HSE predicts that a missing neodymium atom in huntite-type NdGa3(BO3)4 (remark: further charges may be stable; 4f levels left out) has a trap level E_t − E_v (+1/-3) of 1.66 eV and a trap depth E_c − E_t (+1/-3) of 4.98 eV.